crystal, symmetry, case, method, remark, result
La₂Zr₂GeO₉, "C2/m, #12", "P_O (site 3 of 7), 1 out of 18", r2SCAN, -, net spin magnetization integrated over the cell 1 μ_B; maximum atom-resolved spin moment 0.406 μ_B
FrGaSSe, "P1̄, #2", -, PBEsol, -, polycrystalline shear wave velocity 1.171 km/s; elastic-constant Debye temperature T_D 121.8 K
CsCl-type OsAl, -, "(110) face, 8.5 Å thick film", r²SCAN+rVV10, doubtful: it includes the strain energy of another functional's geometry, surface energy per unit area 2.91 J m⁻²
potassium tantalum iron oxide (K₃Ta₂FeO₉), "P3̄m1, #164", "Fe_Ta⁰, calculated in a cell of 30 atoms", r²SCAN+rVV10, -, net spin magnetization integrated over the cell 13 μ_B; maximum atom-resolved spin moment 3.799 μ_B
Mg2SnGeN4, Pc, -, r²SCAN+rVV10, -, CBM effective mass 0.22 m_e
Mg₂Pd₂Ga₃ intermetallic, "C2/m, #12", "(001) face, 18.6 Å thick film", PBEsol, -, E_vac − E_F 4.17 eV
PtNiGa intermetallic, "C2/m, #12", "(110) face, 10.2 Å thick film", r2SCAN, -, surface energy per unit area 1.93 J m⁻²
magnesium lanthanum antimonide (MgLaSb₂), "P4/nmm, #129", "Mg_Sb⁰ (8-fold site), calculated in a cell of 32 atoms", PBEsol, -, electronic DOS in a window of about ±0.4 eV centered on the Fermi energy 0.505 states/eV per atom